interstitially incorporated La in amorphous Ni$_{50}$Ta$_{50}$, atom relaxed after insertion at the largest voids, unweighted mean over sites | RPBE on r2SCAN geometries (remark: the same calculation in r2SCAN missed its lab check; a learned potential made the glass; single hops understate the barrier to diffusion) | min E$_{m}$ (single hop): 1.65 eV
an extra Re atom in amorphous Ni50Ta50, relaxed from the largest voids, mean over sites | RPBE on r2SCAN geometries (remark: the same calculation in r2SCAN missed its lab check; a learned potential made the glass; single hops understate the barrier to diffusion) | min E$_{m}$ (single hop): 1.28 eV